GGA-PBE run on Ca2N (R-3m), 3 GPa finished: basal-plane resistivity scaling figure of merit (ρ_0λ) = 21.28 10⁻¹⁶ Ω m², ρ_0 × λ (∥ c) = 182.2 10⁻¹⁶ Ω m²
r²SCAN run on Mo2SeTe3, sheet, -0.5% uniaxial strain along a shortest lattice vector (remark: doubtful) finished: ionization energy = 5.27 eV
PBE+D3(BJ) run on Zn2SeTe (Cm) finished: atomic volume = 25.7 Å3/atom
GGA-PBEsol run on AgCuPdSn (Pm) finished: near-Fermi-level density of states (DOS, window half-width ≈ 0.2 eV) = 0.354 states/eV per atom